Relaxed structures from a DFT study of CoCp2 adsorbed on Ge(100)-(2×1), with one OH and one H on each dimer, and every OH on the same side of the row

They can include metastable forms and reference structures, such as a clean host or a free molecule. Learned potentials proposed many of the starting structures, and made any amorphous part.

A slab (C10CoGe56H34O4, net moment 1 μB), relaxed in r2SCAN+rVV10 with the first 32 atoms held:
105
Lattice="11.3135 0 0 0 11.3135 0 0 0 32" pbc="T T F"
H 3.679 0.85 5.012
H 9.329 0.845 5
H 4.81 1.982 5.005
H 10.466 1.981 5.005
H 0.845 3.673 5
H 6.507 3.678 5.011
H 1.98 4.81 5.005
H 7.639 4.811 5.005
H 3.673 6.502 5
H 9.335 6.507 5.012
H 4.809 7.638 5.005
H 10.467 7.639 5.005
H 0.85 9.335 5.012
H 6.502 9.33 5
H 1.982 10.467 5.005
H 7.637 10.466 5.005
Ge 2.828 0 5.94
Ge 8.485 0 5.94
Ge 0 2.828 5.94
Ge 5.657 2.828 5.94
Ge 2.828 5.657 5.94
Ge 8.485 5.657 5.94
Ge 0 8.485 5.94
Ge 5.657 8.485 5.94
Ge 1.414 1.414 7.354
Ge 7.071 1.414 7.354
Ge 4.243 4.243 7.354
Ge 9.899 4.243 7.354
Ge 1.414 7.071 7.354
Ge 7.071 7.071 7.354
Ge 4.243 9.899 7.354
Ge 9.899 9.899 7.354
Ge 11.294 0.024 8.761
Ge 2.805 2.848 8.761
Ge 8.512 2.818 8.759
Ge 0.009 5.63 8.76
Ge 5.637 5.681 8.762
Ge 2.858 8.473 8.757
Ge 8.462 8.504 8.763
Ge 5.67 11.284 8.758
Ge 4.229 1.397 10.089
Ge 7.086 4.26 10.095
Ge 9.884 7.058 10.098
Ge 1.433 9.915 10.089
Ge 9.903 1.425 10.248
Ge 1.399 4.234 10.247
Ge 4.247 7.08 10.251
Ge 7.059 9.89 10.251
Ge 5.696 2.787 11.41
Ge 0.045 8.451 11.412
Ge 2.812 0.019 11.506
Ge 8.463 5.68 11.518
Ge 8.482 0.002 11.675
Ge 11.305 2.833 11.733
Ge 2.819 5.659 11.674
Ge 5.65 8.488 11.738
Ge 4.333 4.15 12.88
Ge 10.003 9.817 12.886
Ge 7.011 1.475 13.01
Ge 9.815 4.322 13.04
Ge 1.355 7.136 13.014
Ge 4.158 9.977 13.037
Ge 1.459 1.357 13.092
Ge 7.112 7.017 13.116
Ge 3.422 2.336 14.218
Ge 9.086 8.012 14.225
Ge 5.152 0.518 14.281
Ge 7.959 3.334 14.286
Ge 6.132 5.058 14.25
Ge 10.807 6.179 14.285
Ge 2.303 8.996 14.29
Ge 0.49 10.735 14.259
H 5.509 0.182 15.739
H 8.302 2.963 15.74
H 11.172 5.839 15.742
H 2.658 8.619 15.738
O 3.234 3.122 15.848
O 8.931 8.853 15.82
O 5.468 5.333 15.904
H 6.003 8.353 15.918
O 11.209 11.093 15.916
H 4.734 4.711 16.035
H 10.482 10.483 16.114
H 2.838 2.535 16.5
H 8.419 8.361 16.479
H 8.311 5.915 16.721
C 5.861 8.563 16.968
H 7.315 10.197 17.385
H 4.335 7.039 17.543
C 6.547 9.527 17.738
C 8.185 6.157 17.767
C 4.962 7.863 17.842
H 9.73 7.72 18.151
H 6.452 4.867 18.328
C 8.924 7.1 18.513
Co 6.884 7.613 18.523
C 7.193 5.587 18.634
C 5.039 8.447 19.133
C 6.073 9.419 19.091
C 8.383 7.117 19.844
C 7.373 6.123 19.936
H 6.426 10.007 19.924
H 4.497 8.13 20.01
H 8.721 7.755 20.647
H 6.776 5.902 20.806

A slab (C10CoGe56H34O4, net moment 1 μB), relaxed in r2SCAN+rVV10 with the first 32 atoms held:
105
Lattice="11.3135 0 0 0 11.3135 0 0 0 32" pbc="T T F"
H 3.679 0.85 5.012
H 9.329 0.845 5
H 4.81 1.982 5.005
H 10.466 1.981 5.005
H 0.845 3.673 5
H 6.507 3.678 5.011
H 1.98 4.81 5.005
H 7.639 4.811 5.005
H 3.673 6.502 5
H 9.335 6.507 5.012
H 4.809 7.638 5.005
H 10.467 7.639 5.005
H 0.85 9.335 5.012
H 6.502 9.33 5
H 1.982 10.467 5.005
H 7.637 10.466 5.005
Ge 2.828 0 5.94
Ge 8.485 0 5.94
Ge 0 2.828 5.94
Ge 5.657 2.828 5.94
Ge 2.828 5.657 5.94
Ge 8.485 5.657 5.94
Ge 0 8.485 5.94
Ge 5.657 8.485 5.94
Ge 1.414 1.414 7.354
Ge 7.071 1.414 7.354
Ge 4.243 4.243 7.354
Ge 9.899 4.243 7.354
Ge 1.414 7.071 7.354
Ge 7.071 7.071 7.354
Ge 4.243 9.899 7.354
Ge 9.899 9.899 7.354
Ge 11.294 0.023 8.761
Ge 2.806 2.847 8.761
Ge 8.512 2.818 8.759
Ge 0.009 5.63 8.761
Ge 5.638 5.681 8.762
Ge 2.858 8.472 8.757
Ge 8.463 8.504 8.763
Ge 5.67 11.283 8.759
Ge 4.23 1.396 10.09
Ge 7.088 4.26 10.095
Ge 9.885 7.058 10.099
Ge 1.435 9.914 10.089
Ge 9.904 1.424 10.247
Ge 1.401 4.234 10.248
Ge 4.249 7.08 10.251
Ge 7.06 9.889 10.251
Ge 5.698 2.787 11.409
Ge 0.046 8.45 11.413
Ge 2.813 0.018 11.507
Ge 8.464 5.679 11.518
Ge 8.484 0 11.675
Ge 11.307 2.831 11.732
Ge 2.821 5.659 11.674
Ge 5.652 8.486 11.738
Ge 4.336 4.15 12.88
Ge 10.005 9.815 12.888
Ge 7.013 1.473 13.009
Ge 9.819 4.321 13.038
Ge 1.358 7.136 13.013
Ge 4.161 9.975 13.037
Ge 1.46 1.356 13.094
Ge 7.115 7.016 13.117
Ge 3.425 2.336 14.218
Ge 9.09 8.008 14.227
Ge 5.154 0.517 14.281
Ge 7.963 3.331 14.285
Ge 6.136 5.055 14.251
Ge 10.812 6.177 14.284
Ge 2.307 8.993 14.291
Ge 0.492 10.732 14.261
H 5.511 0.183 15.739
H 8.307 2.959 15.738
H 11.176 5.839 15.741
H 2.663 8.616 15.739
O 3.239 3.122 15.848
O 8.939 8.84 15.827
O 5.472 5.323 15.906
H 6.023 8.341 15.909
O 11.21 11.091 15.916
H 4.74 4.697 16.035
H 10.482 10.481 16.114
H 2.845 2.534 16.501
H 8.428 8.345 16.485
H 8.36 5.931 16.755
C 5.867 8.557 16.956
H 7.315 10.193 17.384
H 4.341 7.029 17.52
C 6.544 9.523 17.731
C 8.202 6.171 17.797
C 4.961 7.858 17.823
H 9.725 7.741 18.232
H 6.462 4.869 18.303
Co 6.873 7.616 18.53
C 7.19 5.592 18.634
C 8.912 7.114 18.569
C 5.02 8.451 19.112
C 6.051 9.425 19.078
C 7.333 6.119 19.945
C 8.34 7.116 19.888
H 6.392 10.018 19.912
H 4.467 8.137 19.983
H 8.655 7.75 20.703
H 6.713 5.887 20.797

A slab (C10CoGe56H34O4, net moment 1 μB), relaxed in r2SCAN+rVV10 with the first 32 atoms held:
105
Lattice="11.3135 0 0 0 11.3135 0 0 0 32" pbc="T T F"
H 3.679 0.85 5.012
H 9.329 0.845 5
H 4.81 1.982 5.005
H 10.466 1.981 5.005
H 0.845 3.673 5
H 6.507 3.678 5.011
H 1.98 4.81 5.005
H 7.639 4.811 5.005
H 3.673 6.502 5
H 9.335 6.507 5.012
H 4.809 7.638 5.005
H 10.467 7.639 5.005
H 0.85 9.335 5.012
H 6.502 9.33 5
H 1.982 10.467 5.005
H 7.637 10.466 5.005
Ge 2.828 0 5.94
Ge 8.485 0 5.94
Ge 0 2.828 5.94
Ge 5.657 2.828 5.94
Ge 2.828 5.657 5.94
Ge 8.485 5.657 5.94
Ge 0 8.485 5.94
Ge 5.657 8.485 5.94
Ge 1.414 1.414 7.354
Ge 7.071 1.414 7.354
Ge 4.243 4.243 7.354
Ge 9.899 4.243 7.354
Ge 1.414 7.071 7.354
Ge 7.071 7.071 7.354
Ge 4.243 9.899 7.354
Ge 9.899 9.899 7.354
Ge 11.289 0.018 8.761
Ge 8.496 2.802 8.761
Ge 2.808 2.854 8.758
Ge 0.025 5.645 8.761
Ge 5.633 5.676 8.76
Ge 2.84 8.459 8.76
Ge 8.467 8.508 8.76
Ge 5.684 11.301 8.76
Ge 4.256 1.434 10.087
Ge 7.055 4.23 10.093
Ge 9.912 7.085 10.095
Ge 1.399 9.886 10.094
Ge 9.886 1.402 10.249
Ge 1.416 4.248 10.249
Ge 4.232 7.062 10.248
Ge 7.081 9.908 10.247
Ge 8.512 5.627 11.418
Ge 2.857 11.293 11.408
Ge 5.639 2.845 11.505
Ge 11.294 8.504 11.508
Ge 8.481 -0.001 11.738
Ge 11.306 2.825 11.678
Ge 2.823 5.655 11.728
Ge 5.659 8.484 11.672
Ge 1.504 1.328 12.91
Ge 7.157 6.979 12.913
Ge 6.989 1.493 13.035
Ge 9.828 4.3 12.998
Ge 1.335 7.145 13.028
Ge 4.191 9.975 12.977
Ge 4.287 4.18 13.092
Ge 9.951 9.838 13.106
Ge 6.231 5.162 14.242
Ge 2.351 9.008 14.245
Ge 0.603 10.815 14.24
Ge 5.131 0.505 14.278
Ge 3.318 2.244 14.26
Ge 7.973 3.351 14.283
Ge 10.787 6.15 14.267
Ge 8.976 7.895 14.262
H 5.479 0.109 15.723
H 8.354 3.006 15.732
H 11.134 5.757 15.712
H 2.76 8.678 15.687
O 0.422 0.248 15.882
O 2.715 2.602 15.916
O 6.01 5.915 15.872
H 2.604 6.042 15.889
O 8.405 8.226 15.935
H 2.019 1.963 16.131
H 7.648 7.652 16.127
H 0.169 8.439 16.28
H 5.291 5.523 16.386
H 0.083 10.935 16.534
C 2.713 5.975 16.962
H 4.241 7.524 17.435
C 0.282 8.41 17.354
H 1.173 4.452 17.505
C 1.931 5.148 17.83
C 3.562 6.757 17.774
H 1.934 9.851 17.764
H 10.134 6.824 17.927
C 1.21 9.138 18.129
C 10.896 7.524 18.233
Co 1.599 7.112 18.354
C 3.347 6.367 19.145
C 2.382 5.334 19.168
C 1.048 8.734 19.503
C 0.004 7.783 19.569
H 1.992 4.841 20.045
H 3.851 6.79 20.001
H 1.623 9.109 20.335
H 10.971 7.274 20.455

A slab (C10CoGe56H34O4, net moment 1 μB), relaxed in r2SCAN+rVV10 with the first 32 atoms held:
105
Lattice="11.3135 0 0 0 11.3135 0 0 0 32" pbc="T T F"
H 3.679 0.85 5.012
H 9.329 0.845 5
H 4.81 1.982 5.005
H 10.466 1.981 5.005
H 0.845 3.673 5
H 6.507 3.678 5.011
H 1.98 4.81 5.005
H 7.639 4.811 5.005
H 3.673 6.502 5
H 9.335 6.507 5.012
H 4.809 7.638 5.005
H 10.467 7.639 5.005
H 0.85 9.335 5.012
H 6.502 9.33 5
H 1.982 10.467 5.005
H 7.637 10.466 5.005
Ge 2.828 0 5.94
Ge 8.485 0 5.94
Ge 0 2.828 5.94
Ge 5.657 2.828 5.94
Ge 2.828 5.657 5.94
Ge 8.485 5.657 5.94
Ge 0 8.485 5.94
Ge 5.657 8.485 5.94
Ge 1.414 1.414 7.354
Ge 7.071 1.414 7.354
Ge 4.243 4.243 7.354
Ge 9.899 4.243 7.354
Ge 1.414 7.071 7.354
Ge 7.071 7.071 7.354
Ge 4.243 9.899 7.354
Ge 9.899 9.899 7.354
Ge 11.289 0.018 8.761
Ge 8.497 2.802 8.761
Ge 2.808 2.855 8.758
Ge 0.026 5.645 8.761
Ge 5.634 5.676 8.76
Ge 2.841 8.459 8.761
Ge 8.468 8.508 8.761
Ge 5.684 11.301 8.76
Ge 4.258 1.436 10.087
Ge 7.057 4.232 10.094
Ge 9.914 7.087 10.096
Ge 1.4 9.888 10.094
Ge 1.418 4.25 10.249
Ge 4.235 7.063 10.248
Ge 7.083 9.909 10.248
Ge 9.888 1.403 10.25
Ge 8.516 5.628 11.42
Ge 2.859 11.295 11.408
Ge 5.641 2.847 11.506
Ge 11.297 8.506 11.51
Ge 8.483 0 11.74
Ge 11.307 2.826 11.678
Ge 2.826 5.657 11.729
Ge 5.663 8.486 11.673
Ge 1.507 1.331 12.91
Ge 7.163 6.982 12.916
Ge 6.992 1.495 13.036
Ge 9.833 4.303 13.001
Ge 1.34 7.147 13.029
Ge 4.194 9.979 12.977
Ge 4.291 4.184 13.093
Ge 9.954 9.84 13.109
Ge 6.237 5.165 14.243
Ge 2.355 9.012 14.245
Ge 0.606 10.818 14.241
Ge 5.133 0.509 14.28
Ge 3.32 2.249 14.26
Ge 7.977 3.353 14.284
Ge 10.795 6.152 14.272
Ge 8.983 7.896 14.267
H 5.481 0.112 15.724
H 8.355 3.008 15.734
H 11.148 5.758 15.716
H 2.768 8.683 15.686
O 0.428 0.254 15.883
O 2.715 2.614 15.915
O 6.023 5.926 15.871
H 2.685 6.087 15.931
O 8.418 8.224 15.943
H 2.019 1.975 16.132
H 7.665 7.647 16.137
H 0.207 8.437 16.303
H 5.314 5.531 16.396
H 0.097 10.94 16.538
C 2.792 6.026 17.004
C 0.327 8.425 17.376
H 4.307 7.591 17.471
H 1.268 4.488 17.551
C 3.633 6.82 17.813
H 1.962 9.894 17.755
C 2.017 5.194 17.875
H 10.201 6.83 17.982
C 1.249 9.178 18.135
C 10.955 7.545 18.273
Co 1.664 7.159 18.387
C 2.462 5.393 19.213
C 3.416 6.438 19.186
C 1.101 8.79 19.515
C 0.067 7.828 19.602
H 3.913 6.869 20.041
H 2.076 4.901 20.091
H 1.677 9.183 20.338
H 11.046 7.329 20.497

A slab (C10CoGe56H34O4, net moment 1 μB), relaxed in r2SCAN+rVV10 with the first 32 atoms held:
105
Lattice="11.3135 0 0 0 11.3135 0 0 0 32" pbc="T T F"
H 3.679 0.85 5.012
H 9.329 0.845 5
H 4.81 1.982 5.005
H 10.466 1.981 5.005
H 0.845 3.673 5
H 6.507 3.678 5.011
H 1.98 4.81 5.005
H 7.639 4.811 5.005
H 3.673 6.502 5
H 9.335 6.507 5.012
H 4.809 7.638 5.005
H 10.467 7.639 5.005
H 0.85 9.335 5.012
H 6.502 9.33 5
H 1.982 10.467 5.005
H 7.637 10.466 5.005
Ge 2.828 0 5.94
Ge 8.485 0 5.94
Ge 0 2.828 5.94
Ge 5.657 2.828 5.94
Ge 2.828 5.657 5.94
Ge 8.485 5.657 5.94
Ge 0 8.485 5.94
Ge 5.657 8.485 5.94
Ge 1.414 1.414 7.354
Ge 7.071 1.414 7.354
Ge 4.243 4.243 7.354
Ge 9.899 4.243 7.354
Ge 1.414 7.071 7.354
Ge 7.071 7.071 7.354
Ge 4.243 9.899 7.354
Ge 9.899 9.899 7.354
Ge 11.29 0.018 8.76
Ge 8.498 2.801 8.761
Ge 2.812 2.851 8.759
Ge 0.027 5.644 8.761
Ge 5.633 5.675 8.761
Ge 2.84 8.458 8.761
Ge 8.465 8.511 8.759
Ge 5.684 11.301 8.761
Ge 4.258 1.429 10.094
Ge 7.057 4.23 10.093
Ge 9.914 7.092 10.088
Ge 1.4 9.888 10.094
Ge 9.892 1.404 10.248
Ge 1.426 4.25 10.247
Ge 4.232 7.059 10.249
Ge 7.076 9.905 10.25
Ge 8.516 5.636 11.408
Ge 2.859 11.284 11.418
Ge 5.639 2.848 11.508
Ge 11.297 8.504 11.508
Ge 0.005 2.826 11.672
Ge 2.827 5.655 11.737
Ge 5.652 8.482 11.678
Ge 8.483 11.312 11.731
Ge 1.506 1.323 12.914
Ge 7.163 6.985 12.911
Ge 6.995 1.49 13.028
Ge 9.85 4.318 12.976
Ge 1.336 7.15 13.033
Ge 4.176 9.958 12.998
Ge 4.296 4.182 13.107
Ge 9.947 9.839 13.1
Ge 8.008 3.355 14.245
Ge 6.261 5.159 14.241
Ge 0.584 10.818 14.244
Ge 5.136 0.495 14.269
Ge 3.324 2.238 14.265
Ge 10.793 6.16 14.277
Ge 8.979 7.897 14.262
Ge 2.323 9.006 14.281
H 5.489 0.099 15.712
H 8.416 3.032 15.689
H 11.141 5.764 15.722
H 2.702 8.662 15.731
O 0.388 0.255 15.878
H 8.326 0.453 15.852
O 2.76 2.569 15.94
O 6.09 5.897 15.888
O 8.375 8.238 15.921
H 2.013 1.986 16.139
H 7.681 7.595 16.13
H 5.838 2.781 16.341
H 10.967 11.201 16.388
H 5.757 5.268 16.541
C 8.445 0.352 16.921
H 9.959 1.905 17.431
C 5.975 2.731 17.411
H 6.93 10.106 17.43
C 9.291 1.121 17.752
H 7.614 4.188 17.816
C 7.681 10.801 17.77
H 4.551 1.109 17.983
C 6.908 3.457 18.182
C 5.307 1.816 18.287
Co 7.331 1.432 18.356
C 9.094 0.684 19.111
C 8.142 10.952 19.109
C 6.782 3.022 19.549
C 5.753 2.053 19.618
H 9.599 1.086 19.975
H 7.766 10.428 19.973
H 7.371 3.387 20.377
H 5.435 1.521 20.5

A slab (C10CoGe56H34O4, net moment 1 μB), relaxed in r2SCAN+rVV10 with the first 32 atoms held:
105
Lattice="11.3135 0 0 0 11.3135 0 0 0 32" pbc="T T F"
H 3.679 0.85 5.012
H 9.329 0.845 5
H 4.81 1.982 5.005
H 10.466 1.981 5.005
H 0.845 3.673 5
H 6.507 3.678 5.011
H 1.98 4.81 5.005
H 7.639 4.811 5.005
H 3.673 6.502 5
H 9.335 6.507 5.012
H 4.809 7.638 5.005
H 10.467 7.639 5.005
H 0.85 9.335 5.012
H 6.502 9.33 5
H 1.982 10.467 5.005
H 7.637 10.466 5.005
Ge 2.828 0 5.94
Ge 8.485 0 5.94
Ge 0 2.828 5.94
Ge 5.657 2.828 5.94
Ge 2.828 5.657 5.94
Ge 8.485 5.657 5.94
Ge 0 8.485 5.94
Ge 5.657 8.485 5.94
Ge 1.414 1.414 7.354
Ge 7.071 1.414 7.354
Ge 4.243 4.243 7.354
Ge 9.899 4.243 7.354
Ge 1.414 7.071 7.354
Ge 7.071 7.071 7.354
Ge 4.243 9.899 7.354
Ge 9.899 9.899 7.354
Ge 11.296 0.022 8.76
Ge 2.805 2.847 8.761
Ge 8.513 2.816 8.76
Ge 0.012 5.63 8.762
Ge 5.637 5.683 8.759
Ge 2.855 8.473 8.761
Ge 8.462 8.503 8.76
Ge 5.669 11.287 8.761
Ge 4.229 1.402 10.094
Ge 7.086 4.263 10.088
Ge 9.885 7.059 10.094
Ge 1.429 9.914 10.095
Ge 9.911 1.423 10.248
Ge 1.403 4.23 10.25
Ge 4.247 7.077 10.25
Ge 7.063 9.891 10.248
Ge 5.688 2.808 11.409
Ge 0.031 8.456 11.419
Ge 2.811 0.02 11.51
Ge 8.47 5.675 11.506
Ge 8.491 -0.001 11.673
Ge 11.312 2.827 11.739
Ge 2.822 5.653 11.679
Ge 5.655 8.484 11.729
Ge 4.335 4.157 12.91
Ge 9.991 9.809 12.915
Ge 7.022 1.491 12.977
Ge 9.82 4.322 13.035
Ge 1.347 7.129 13
Ge 4.167 9.974 13.029
Ge 1.469 1.353 13.109
Ge 7.119 7.01 13.095
Ge 5.183 0.524 14.245
Ge 3.435 2.33 14.243
Ge 9.066 7.991 14.243
Ge 7.962 3.335 14.28
Ge 6.149 5.074 14.261
Ge 10.806 6.179 14.283
Ge 2.308 8.979 14.271
Ge 0.497 10.723 14.266
H 5.594 0.191 15.687
H 8.31 2.938 15.724
H 11.184 5.834 15.733
H 2.659 8.585 15.716
O 3.259 3.077 15.885
O 5.544 5.435 15.916
O 8.854 8.751 15.872
H 5.467 8.879 15.922
O 11.246 11.051 15.942
H 4.849 4.794 16.133
H 10.493 10.473 16.137
H 3.033 11.262 16.311
H 8.149 8.352 16.399
H 2.933 2.448 16.542
C 5.585 8.82 16.994
H 7.119 10.372 17.441
C 3.155 11.244 17.384
H 4.057 7.293 17.561
H 4.8 1.387 17.768
C 6.443 9.607 17.792
C 4.815 7.993 17.875
H 1.699 9.66 17.984
C 4.082 0.675 18.145
C 2.46 10.366 18.279
Co 4.481 9.963 18.386
C 5.275 8.192 19.207
C 6.235 9.232 19.167
C 3.935 0.277 19.522
C 2.892 10.638 19.607
H 6.744 9.663 20.016
H 4.895 7.706 20.091
H 4.517 0.661 20.346
H 2.555 10.137 20.5
